CuTl5 (P4/mmm, no. 123), using the CuIn5 cell parameters
functional: optB88-vdW
remark: doubtful
mean density of states in a window of roughly ±0.2 eV centred on EF: 0.411 states/eV per atom

Hf3Ge2 (P4/mbm, no. 127), at 10 gigapascals
functional: HSE03
mean density of states in a window of roughly ±0.2 eV centred on EF: 0.533 states/eV per atom

Sc5Co4Sn (P4/mmm, no. 123)
functional: DFT-PBEsol
mean density of states in a window of roughly ±0.2 eV centred on EF: 0.525 states/eV per atom
near-EF spin polarization: 6.21 %
highest spin moment of any atom: 0.351 μ_B
magnetocrystalline anisotropy energy (positive for an easy axis): 0.001 meV/atom
uniaxial magnetocrystalline anisotropy constant Ku (positive for easy axis): 0.006 MJ/m³
orbital contribution to the magnetic moment of the most magnetic element: 0.009 μ_B

Ir3Co4 (R3m), -1% uniaxial strain along [1-100]
functional: DFT-PBEsol
mean density of states in a window of roughly ±0.2 eV centred on EF: 1.178 states/eV per atom
near-EF spin polarization: -27.24 %
highest spin moment of any atom: 1.768 μ_B
strain energy Es: 1.913 meV/atom
uniaxial stress (tension positive): -4.936 GPa

Sr4Cd5La (P4/mmm, no. 123)
functional: SOGGA
mean density of states in a window of roughly ±0.2 eV centred on EF: 0.756 states/eV per atom

Sr3C (Cmme, no. 67), at 1.5 gigapascals
functional: r2SCAN+D3(BJ)+SOC
mean density of states in a window of roughly ±0.2 eV centred on EF: 0.977 states/eV per atom

SrVSb2 (R-3m, no. 166)
functional: DFT-PBEsol
mean density of states in a window of roughly ±0.2 eV centred on EF: 0.849 states/eV per atom
average Fermi velocity: 2.217 10⁵ m/s
near-EF spin polarization: 69.35 %
highest spin moment of any atom: 1.466 μ_B

In2CaGe (Fm-3m, no. 225)
functional: DFT-HSE06
mean density of states in a window of roughly ±0.2 eV centred on EF: 0.282 states/eV per atom
average Fermi velocity: 10.75 10⁵ m/s

Co2PdGeSi2 (P4/mmm, no. 123)
functional: MS0
mean density of states in a window of roughly ±0.2 eV centred on EF: 0.299 states/eV per atom
near-EF spin polarization: 1.19 %
highest spin moment of any atom: 0.792 μ_B

Mg2AgO6Br (R3, no. 146), using the Mg2AgO6I cell parameters
functional: EV93
mean density of states in a window of roughly ±0.2 eV centred on EF: 0.923 states/eV per atom

copper(II) oxide (P4_2/mmc, no. 131), sheared by +1.5% between the [001] and [100] axes
functional: DFT-PBEsol
mean density of states in a window of roughly ±0.2 eV centred on EF: 0.546 states/eV per atom
average Fermi velocity: 3.054 10⁵ m/s
strain energy Es: 0.064 meV/atom
shearing stress (τ): 0.115 GPa

Lu2RhCuGe4 (Amm2, no. 38)
functional: DFT-PBEsol
mean density of states in a window of roughly ±0.2 eV centred on EF: 0.294 states/eV per atom